DFT results

Q: What does MACE-MPA-0 (machine-learned potential) give for ordered SrZr$_{0.5}$Ti$_{0.5}$O$_3$ (space group P4mm)?
A: The V/N is 14 Å³/atom.

Task: estimate the PBEsol result for the (11$\bar{2}$0) surface of AgLaO$_2$ (space group R$\bar{3}$m) (slab thickness = 3.8 Å).
Answer: specific surface energy 0.6 J/m^2

Q: What does PBE+D3(BJ) give for PtSnSSe$_3$ (space group P3m1)?
A: The D(E) averaged from about 0.4 eV below to about 0.4 eV above E$_F$ is 0.189 states/eV per atom.

Task: estimate the PBEsol result for Zn$_5$CdS$_3$Se$_3$ (space group P3m1).
Answer: formation energy -0.7 eV per atom

Task: estimate the r2SCAN+rVV10 result for the (11$\bar{2}$0) surface of C$_2$Si (space group P3m1) (slab thickness = 5.9 Å).
Answer: electron affinity 4.7 eV

Q: What does r2SCAN give for the (10$\bar{1}$0) surface of HfN (space group P6$_3$/mmc) (slab thickness = 10.8 Å)?
A: The E$_{vac}$ − E$_F$ is 4.0 eV.
In experiments on HfN (Fm-3m), the work function is 3.7 eV.

Q: What does PBE give for the (110) surface of Ca$_3$BN$_3$ (space group P4/mmm) (slab thickness = 5.1 Å)?
A: The electron affinity is 2.0 eV.

Task: estimate the PBE result for a freestanding sheet of SnPbSeS (remark: doubtful: the cell and its end members may not have kept one structure).
Answer: ΔE$_{mix}$ vs. isostructural 2D PbSnS$_2$ and 2D PbSnSe$_2$ 10.60 meV atom⁻¹

Q: What does PBEsol give for a neutral tin vacancy defect (VSn) (next to 6 Au) in Sn$_6$CuAu$_5$ (space group C2/m) (supercell size: 36 atoms, reference: pure elements)?
A: The E$_{form}$ is 1.4 eV.

Task: estimate the r2SCAN+SOC result for the (11$\bar{2}$0) surface of ordered CuTe$_{0.5}$Se$_{0.5}$ (space group P$\bar{6}$m2) (slab thickness = 10.1 Å).
Answer: D(E) averaged from about 0.2 eV below to about 0.2 eV above E$_F$ 0.549 states/eV per atom

Q: What does PBEsol give for tellurium-site phosphorus (PTe) (next to 1 Hf and 2 Pt) in a sheet of PtHfSe$_3$Te (25% P doping) (remark: doubtful)?
A: The E$_{vac}$ − E$_F$ is 5.1 eV.

Task: estimate the PBEsol result for a neutral nitrogen vacancy defect (VN) in ordered Ta$_{0.5}$Nb$_{0.5}$N (space group P$\bar{6}$m2) (36-atom supercell).
Answer: D(E) averaged from about 0.4 eV below to about 0.4 eV above E$_F$ 0.194 states/eV per atom

Task: estimate the PBE+D3(BJ) result for a freestanding sheet of alpha-SnO (space group P4/nmm) (3 ML).
Answer: cleavage energy 0.6 J/m^2

Q: What does PET-OMat-S (machine-learned potential) give for Al$_2$ScLaO$_6$ (space group Imm2)?
A: The V/N is 11 Å³/atom.

Q: What does PBEsol give for O substituting for N (next to 2 Ti and 4 Zr) in Zr4TiCN4 (space group Immm) (25% O)?
A: The D(E) averaged from about 0.4 eV below to about 0.4 eV above E$_F$ is 0.395 states/eV per atom.

Task: estimate the WC result for the (111) surface of AgAl$_3$ (space group Pm$\bar{3}$m) (slab thickness = 18.8 Å).
Answer: computed bandgap 0.0 eV

Q: What does HSE06 give for oxygen-site chlorine (ClO) (site 2 of 3) in Te$_2$GeO$_6$ (space group P2$_1$/c) (1-in-24 replacement)?
A: The computed widest DOS gap near the Fermi level E$_F$ is 1.946 eV, the computed occupied-unoccupied gap is 1.921 eV, the total magnetic moment per cell is 1 μ_B and the maximum local spin moment is 0.133 μ_B.

Q: What does LDA give for Al2Ga2SbAs3 (space group Cmm2)?
A: The hole conductivity effective mass (directional harmonic mean) is 0.130 m₀, the Hill shear modulus is 40.64 GPa, the Young's modulus (Voigt–Reuss–Hill average) is 101.8 GPa, the highest Γ-point phonon frequency of the simulation cell is 366.1 cm^-1, the ν$_{VRH}$ is 0.252 and the empirical Vickers hardness estimate is 6.137 GPa.

Task: estimate the PBE result for a neutral Nb vacancy in Ti2NbCN2 (space group P3m1) (24-atom cell, from the pure elements).
Answer: E$_{form}$ 3.2 eV

Q: What does PBE give for niobium-site tungsten (WNb) in ordered Ta$_{0.5}$Nb$_{0.5}$Al$_3$ (space group P4/mmm) (1-in-4 replacement)?
A: The D(E) averaged from about 0.4 eV below to about 0.4 eV above E$_F$ is 0.176 states/eV per atom.

Task: estimate the GFN1-xTB (tight binding) result for Ga$_4$In$_2$P$_5$As (space group Pm).
Answer: Hill shear modulus 33.32 GPa and Young's modulus (Voigt–Reuss–Hill average) 86.24 GPa

Task: estimate the PBEsol result for In substituting for Al (next to 8 Al, 2 Ti and 2 W) in TiWAl6 (space group C2/m) (1 in 18).
Answer: D(E) averaged from about 0.4 eV below to about 0.4 eV above E$_F$ 0.315 states/eV per atom

Q: What does PET-OMat-S (machine-learned potential) give for the (11$\bar{2}$0) surface of CSi$_3$ (space group P3m1) (slab thickness = 3.4 Å)?
A: The specific surface energy is 0.6 J/m^2.

Task: estimate the PBE result for the (001) surface of Bi$_2$In$_2$Ni$_3$ (space group C2/m) (slab thickness = 15.4 Å) (remark: doubtful: it includes the strain energy of another functional's geometry).
Answer: specific surface energy 0.5 J/m^2

Task: estimate the PBE result for ordered Rb$_{0.5}$K$_{0.5}$HInBP$_2$O$_9$ (space group P1).
Answer: density 3.413 g cm⁻³, mean nearest-neighbor separation 1.577 angstrom, a-axis length 5.384 angstrom, unit cell dimension b 8.485 angstrom, unit cell dimension c 8.552 angstrom and mean K–neighbor distance (10 nearest neighbors) 3.047 angstrom

Task: estimate the PBEsol result for the (100) surface of MnYSi (space group P4/nmm) (slab thickness = 5.8 Å).
Answer: magnetic moment per atom 0.5 μB/atom

Q: What does PBE+D3(BJ) give for a freestanding sheet of TaSTe (space group R3m) (5 ML)?
A: The mean nearest-neighbor separation is 2.576 angstrom, the distance between the outermost atomic planes is 28.95 angstrom and the average layer spacing d$_{avg}$ is 6.392 angstrom.

Task: estimate the r2SCAN+D3(BJ) result for the (110) surface of zinc-blende AlP (slab thickness = 11.6 Å) (remark: doubtful: it includes the strain energy of another functional's geometry).
Answer: specific surface energy 1.2 J/m^2

Task: estimate the PET-OMat-S (machine-learned potential) result for MgCd2ZnS4 (space group I-4).
Answer: formation energy -0.9 eV per atom

Q: What does PBE give for the (100) surface of ordered Zr$_{0.5}$Ti$_{0.5}$Si (space group Pmn2$_1$) (slab thickness = 5.6 Å)?
A: The specific surface energy is 1.8 J/m^2.

Q: What does LDA give for a freestanding sheet of Sc$_5$Cl$_8$ (space group C2/m) (number of layers: 1)?
A: The computed bandgap is 0.0 eV.

Task: estimate the PBE result for the (110) surface of rock-salt TiN (space group Fm-3m) (4.5 Å film).
Answer: D(E) averaged from about 0.2 eV below to about 0.2 eV above E$_F$ 0.536 states/eV per atom